compound; case; theory; remark; result
gas-phase dissociative electron attachment e⁻ + MoCl2(OEt) → MoCl2⁻ + OEt; -; ωB97M-V//ωB97X-D3(BJ); "not checked against measurements; a structure keeps a stray imaginary mode"; reaction threshold energy from thermochemistry at 0 K 1.45 eV
bare, distorted (100) surface of cubic TaN; "surface Ta atom (bonded to 5 N, and to Cl of the adsorbate; 0.6 Å below the adsorbate-free surface's top heavy atom) beside reacted Cl2 (split into 2 × Cl (on Ta)), surface coverage 0.65 nm⁻²"; r²SCAN ΔSCF on r²SCAN+rVV10 geometries; "its lab check passed, but had no case like this; the thin slab distorts; the surface is metastable, as it has a lower form; the slab is probably too thin, so it may be 0.4 eV off; its calibration, in a metal, may not carry over; other products may be lower"; Ta 4f7/2 BE (vs. EF, one-point calibration to experiment) 23.77 eV
non-crystalline In–Ga–Zn oxide with [In]:[Ga]:[Zn] = 2:1:1; "O atom (bonded to 3 In and 1 Zn; 3.67 Å from the defect) at interstitial H (charge +1; as a hydroxyl; nearest metals Zn at 2.5 Å, Ga at 2.5 Å, In at 2.6 Å, Ga at 2.7 Å and In at 2.8 Å)"; r²SCAN; "such values missed their lab check; a learned potential made the glass"; "¹⁷O C_Q -1.77 MHz; asymmetry ηQ of the quadrupole coupling tensor 0.52"
In-substituted polar orthorhombic Hf₀.₅Zr₀.₅O₂ with In on 18.8% of cation sites and 4.69% of the O sites vacant to compensate it; no applied stress, Hf₁₃Zr₁₃In₆O₆₁ quasirandom supercell (one configuration), homogeneous reversal via polar-spacer layer interchange; GGA-PBEsol; "the same calculation in r2SCAN+rVV10 missed its lab check; the polar phase is strongly distorted; a more distorted form of the stress-free polar phase is lower; real films switch at far lower fields"; "forward-switching intrinsic Ec, from the steepest gradient of the energy–polarization path 9.3 MV/cm; backward intrinsic coercive field (maximum-slope estimate from the switching path) 7.5 MV/cm"